Simulation summary

Crystal	Space group	System	Theory	Remark	Result
Rb2ThSi3O9	P63/m	-	r2SCAN meta-GGA	-	shear modulus 30 GPa; Young's modulus 77 GPa
MoIr2	Cmcm	-	r2SCAN meta-GGA	-	density 18.29 g/cm³; energy above competing phases 39 meV/atom; cohesive energy 6.95 eV/atom; states at Fermi level 0.58 per eV per atom
Li2Pt5Si3	Cmc21	-	r2SCAN meta-GGA	-	magnetic moment 0.00 μB per atom
La4Bi3Br	I4/mmm	-	r2SCAN+rVV10	-	shear modulus 28 GPa; Young's modulus 71 GPa
ScCoAl	Cmcm	(001)-oriented surface	r2SCAN meta-GGA	-	work function 2.90 eV
Ba4BiAsO	I4mm	(101) surface	r2SCAN+rVV10	-	surface energy 0.59 J/m²
Sc6Ga2O	Fm-3m	-	r2SCAN meta-GGA	-	volume 18.6 Å³ per atom
La24Ga7TiO48	Cm	-	r2SCANh	-	computed band gap 1.37 eV
cadmium telluride	-	(331)-oriented surface	r2SCAN+rVV10	may be polar	surface energy 0.49 J/m²
H-type La2Si2O7	P-1	interstitial F	r2SCAN meta-GGA	-	binding energy of one added F atom 0.84 eV; volume that one added F atom takes up 5.3 Å³; change of the cell's net moment with one F atom added 1 μB
CdZn2Se3	Cc	Cu-on-Cd substitution (Cu_Cd)	r2SCAN+rVV10, against HSE06's band edges	-	defect's acceptor level, above the valence-band top 1.03 eV; defect's deepest level, from the nearer band edge 1.03 eV; peak of the defect's emission 0.85 eV; defect's classical barrier to capture 1.00 eV
Hf3OsCu2	P-3m1	(10-10)-oriented surface	r2SCAN meta-GGA	-	work function 3.63 eV